DFT results

Formula; Case; Theory; Remark; Result
flake-C10 adsorbed on Mo(321); flake-C10: two fused rings of six bare carbon atoms; rev-vdW-DF2; -; "net QTAIM charge on the adsorbate -4.07 e; work-function difference between the surface with and without the adsorbate, one adsorbate per 1.67 nm² 0.11 eV; highest-frequency harmonic mode of the adsorbate 1168 1/cm"
PH3 adsorbed on Si(100)-(2×1), with one Cl on each dimer atom; coverage 0.85 per nm², intact; r²SCAN+rVV10; -; "net atoms-in-molecules (Bader) charge on the adsorbate 0.01 e; vacuum level shift ΔE_vac due to adsorption 0.01 eV"
SiI4 adsorbed on the clean, buckled-dimer Ge(100)-p(2×2) surface; molecular adsorption, coverage 0.78 nm⁻²; r²SCAN+rVV10; "partly dissociated, with a bond stretched by over 18%; at best metastable, as a reacted form is lower in r2SCAN+rVV10"; "net atoms-in-molecules (Bader) charge on the adsorbate -0.62 e; vacuum level shift ΔE_vac due to adsorption 0.28 eV"
SiH3 adsorbed on the Ru(0001) surface with 2.5 preadsorbed acetylacetonate ligands per nm²; 1.59 nm² cell, acac: acetylacetonate; rev-vdW-DF2; -; "net QTAIM charge on the adsorbate 0.03 e; change in work function due to adsorption -0.06 eV; highest-frequency harmonic mode of the adsorbate 2042 1/cm"
CH3C(CH)OH adsorbed on the Ir (111) facet; -; rev-vdW-DF2; some starts fell apart, so it may be short-lived; "net QTAIM charge on the adsorbate -0.19 e; work-function difference between the surface with and without the adsorbate, one adsorbate per 1.03 nm² -0.96 eV; highest-frequency harmonic mode of the adsorbate 3473 1/cm"
Si(nPr)(OMe)3 adsorbed on amorphous SiO2 with 4.1 OH per nm²; molecular adsorption, coverage 0.69 nm⁻²; r²SCAN+rVV10; "one small patch, and a learned potential made the glass; the surface is metastable, as it has a lower form"; "net atoms-in-molecules (Bader) charge on the adsorbate 0.08 e; vacuum level shift ΔE_vac due to adsorption -0.29 eV"
ZrCp(NMe2)3 adsorbed on TiN(111), with a full layer of O in the places of the next N, and H on one O in three; molecular adsorption, coverage 0.62 nm⁻²; r²SCAN+rVV10; "an idealized termination; at best metastable, as a reacted form is lower in r2SCAN+rVV10"; "net atoms-in-molecules (Bader) charge on the adsorbate 0.03 e; adsorbate-induced work function change -0.02 eV"
cyclo-[CH(Si)CHCHCHCH] on Si-terminated NbSi2(10-12); -; rev-vdW-DF2; -; "net QTAIM charge on the adsorbate -1.05 e; work-function difference between the surface with and without the adsorbate, one adsorbate per 1.53 nm² -0.48 eV; highest-frequency harmonic mode of the adsorbate 3104 1/cm"
CH3CH2CH2 adsorbed on Si/Ti-terminated C54-TiSi2(131) (axes a < b < c); -; rev-vdW-DF2; -; "net QTAIM charge on the adsorbate -0.65 e; work-function difference between the surface with and without the adsorbate, one adsorbate per 1.11 nm² -0.48 eV; highest-frequency harmonic mode of the adsorbate 3001 1/cm"
CCHCH2CCCH2CHC adsorbed on Rh(211); -; rev-vdW-DF2; -; "net QTAIM charge on the adsorbate -1.02 e; work-function difference between the surface with and without the adsorbate, one adsorbate per 1.07 nm² -0.65 eV; highest-frequency harmonic mode of the adsorbate 2971 1/cm"
COF2 adsorbed on bare Cu(111); coverage 1.14 per nm², intact; r²SCAN+rVV10; -; "net atoms-in-molecules (Bader) charge on the adsorbate -0.06 e; adsorbate-induced work function change -0.27 eV"
surface-bound CCN on silicon-terminated TaSi2(10-12); -; rev-vdW-DF2; the surface itself rearranges; "net QTAIM charge on the adsorbate -2.07 e; work-function difference between the surface with and without the adsorbate, one adsorbate per 1.53 nm² -0.11 eV; highest-frequency harmonic mode of the adsorbate 1781 1/cm"